Simulation summary

With harmonic transition-state theory on rev-vdW-DF2, we obtain for the reaction SiHOC(CF3)(CHC(CF3)(O))* → SiOC(CF3)(CHC(CF3)(O))* + H* on Ru(0001) (remark: this method missed its lab check on barriers) a log10(k_f/s⁻¹) at 200 °C of 12.6, a log10(k_f/s⁻¹) at 300 °C of 12.7, a log10(k_f/s⁻¹) at 400 °C of 12.8 and a log₁₀(k_−1/s⁻¹), reverse step, per site with θ = 1 for each reacting adsorbate, T = 300 °C of 9.7.

Calculations on Ni(tmeda)Cl₂* + AlI₃* → Ni(tmeda)Cl* + AlClI₃* on the Al/Ni-terminated NiAl(110) surface (tmeda: tetramethylethylenediamine) with harmonic transition-state theory on r2SCAN+rVV10//rev-vdW-DF2 (remark: the same calculation in rev-vdW-DF2 missed its lab check on barriers; the saddle is mainly another motion than the bond's breaking; further bonds break past the saddle) yield a log10 of the forward reaction rate per site in s⁻¹ at unit coverages and 200 °C of 13.0, a log10 of the forward reaction rate per site in s⁻¹ at unit coverages and 300 °C of 13.1 and a log10 of the forward reaction rate per site in s⁻¹ at unit coverages and 400 °C of 13.1.

Calculations on the surface reaction Al(CH₃)₃(a) → Al(CH₃)₂(a) + CH₃(a) on Al-terminated θ-CuAl₂(001) prefunctionalized with 2.2 acac groups/nm² (1.83 nm² cell, acac: acetylacetonate) with harmonic transition-state theory on r2SCAN+rVV10//rev-vdW-DF2 (remark: the same calculation in rev-vdW-DF2 missed its lab check on clean surfaces' barriers; the layer has a lower arrangement that the search missed; the layer rearranges into a higher form than its reference, and a lower one may exist; the barrier may be too low, as DFT didn't follow the whole path; getting through the layer probably has a higher barrier) yield a log10(k_f/s⁻¹) at 200 °C of 0.7, a log10(k_f/s⁻¹) at 300 °C of 2.2, a log10(k_f/s⁻¹) at 400 °C of 3.3 and a log₁₀ of the reaction probability per gas-surface collision at 300 °C, without blocking by the layer of -9.9.

With harmonic transition-state theory on r2SCAN+rVV10//rev-vdW-DF2, we obtain for the decomposition of adsorbed SiH₂N(C(CH₃)(NCH(CH₃)₂))(CH(CH₃)₂) to adsorbed SiHN(C(CH₃)(NCH(CH₃)₂))(CH(CH₃)₂) and adsorbed H on Co(0001) (remark: the same calculation in rev-vdW-DF2 missed its lab check on barriers; its magnetic state may differ from rev-vdW-DF2's; the barrier may be far too high, as the path may not begin at the reactant's lowest pose) a log10(k_f/s⁻¹) at 200 °C of 5.1, a log10(k_f/s⁻¹) at 300 °C of 6.4, a log10(k_f/s⁻¹) at 400 °C of 7.3 and a log₁₀(k_−1/s⁻¹), reverse step, per site with θ = 1 for each reacting adsorbate, T = 300 °C of 5.1.

Calculations on the reaction NiCp(NO)* → Ni(cyclo[CCHCHCHCH])(NO)* + H* on Ni-terminated δ-Ni2Si(100) (axes b < a < c) with harmonic transition-state theory on r2SCAN+rVV10//rev-vdW-DF2 (remark: the same calculation in rev-vdW-DF2 missed its lab check on barriers) yield a log10(k_f/s⁻¹) at 200 °C of 4.2, a log10(k_f/s⁻¹) at 300 °C of 5.9, a log10(k_f/s⁻¹) at 400 °C of 7.1, a log₁₀(k_−1/s⁻¹), reverse step, per site with θ = 1 for each reacting adsorbate, T = 300 °C of 11.6 and a log₁₀ of the surface reaction probability per collision from the gas phase at 300 °C of 0.0.

With harmonic transition-state theory on optB88-vdW//rev-vdW-DF2, we obtain for the reaction IrCp(CO)2* → Ir(CO)2* + (Cp)* on Si-terminated IrSi(011) (axes b < a < c) (remark: the same calculation in rev-vdW-DF2 missed its lab check on barriers) a log10(k_f/s⁻¹) at 200 °C of 12.8, a log10(k_f/s⁻¹) at 300 °C of 12.9, a log10(k_f/s⁻¹) at 400 °C of 13.0, a log₁₀(k_−1/s⁻¹), reverse step, per site with θ = 1 for each reacting adsorbate, T = 300 °C of 2.5 and a log₁₀ of the surface reaction probability per collision from the gas phase at 300 °C of 0.0.

Calculations on the dissociation of adsorbed Co(CH₃CH(CH₃)NCHCHNC(CH₃)CH₃) into adsorbed Co and adsorbed CH₃CH(CH₃)NCHCHNC(CH₃)CH₃ on Al/Co-terminated CoAl(110) with harmonic transition-state theory on rev-vdW-DF2 (remark: this method missed its lab check on barriers; the saddle has no imaginary mode on a rigid slab; the program warned about an electronic state) yield a log10(k_f/s⁻¹) at 200 °C of 1.7, a log10(k_f/s⁻¹) at 300 °C of 3.6 and a log10(k_f/s⁻¹) at 400 °C of 5.0.

With harmonic transition-state theory on rev-vdW-DF2, we obtain for the reaction H₂O* + Cl* → HCl* + OH* on Rh(111) precovered with 6.0 Cl per nm² (in-plane cell area 1.01 nm²) (remark: this method missed its lab check on clean surfaces' barriers; the barrier may be too high, as the path starts above the reactants' lowest state) a log10 of the forward reaction rate per site in s⁻¹ at unit coverages and 200 °C of -0.7, a log10 of the forward reaction rate per site in s⁻¹ at unit coverages and 300 °C of 1.8, a log10 of the forward reaction rate per site in s⁻¹ at unit coverages and 400 °C of 3.5 and a log₁₀(k_−1/s⁻¹), reverse step, per site with θ = 1 for each reacting adsorbate, T = 300 °C of 12.2.